Rh7Ge (space group Pmm2) by DFT (PBEsol) => atomic volume 14 Å^3/atom
rhombohedral Ta2Hf2C3 (space group R3m), neutral Hf_i defect, supercell of 28 atoms by MVS (remark: doubtful: the average over energy may be far from the value at the Fermi level itself, and can even change the other way) => electronic density of states near the Fermi level (within about 0.4 eV) 0.370 states/eV per atom
rhombohedral Sn2AsTe (space group R3m), Ge_As defect, 1/7 substitution by DFT (PBEsol) => electronic density of states near the Fermi level (within about 0.4 eV) 0.396 states/eV per atom
orthorhombic Au14MnGe (space group Amm2), neutral Mn_Au defect (site 6 of 7), supercell of 32 atoms by r2SCAN meta-GGA => electronic density of states near the Fermi level (within about 0.4 eV) 0.337 states/eV per atom, spin polarization around the Fermi energy -4.15 %, net μ_spin per cell 12.86 μB, maximum site-projected spin moment 4.443 μB
tetragonal InPd5Se (space group P4/mmm), Sn_In defect, 1/4 substitution by HSE06 hybrid DFT => electronic density of states near the Fermi level (within about 0.4 eV) 0.360 states/eV per atom
Sn4Ge3 (space group P1) by rev-vdW-DF2 => electronic density of states near the Fermi level (within about 0.4 eV) 0.137 states/eV per atom
ZrW6B7 (space group C2/c), far pair by HSE12 => electronic density of states near the Fermi level (within about 0.4 eV) 0.277 states/eV per atom
orthorhombic ordered In0.25Al0.75As0.25Sb0.75 (space group Amm2), Ga_Al defect (next to 1 As and 3 Sb), 1/12 substitution by PET-OMAD-S+D3(BJ) (machine-learned potential) => ΔE_sub 0.0 eV
Fe2HfSi2 (space group Pbcm), (010) surface, 13.9 Å film by vdW-DF-C09 => vacuum work function 4.1 eV
CuAg3P4Se4 (space group Pm) by DFT (PBEsol) => ΔE_mix vs. Pnma CuPSe and Pnma AgPSe 6.939 meV atom⁻¹
tetragonal Ni5VAs (space group P4/mmm) by PBEsol+DMFT => largest long-lived d-shell local moment in the paramagnetic state 0.822 μB, highest instantaneous on-site magnetic moment of the d electrons 2.031 μB, QP mass enhancement 1.608
hexagonal Zn6Mg6Ca (space group P6/mmm) by PET-OMAD-S (machine-learned potential) => incompressibility 51 GPa